Calculated properties

aqueous Si(NHSiH3)2(NH2)-NH2, before any attack on the bond shown by the dash; B3LYP-D4/C-PCM; Si-N distance (bond to the leaving group) 1.723 Å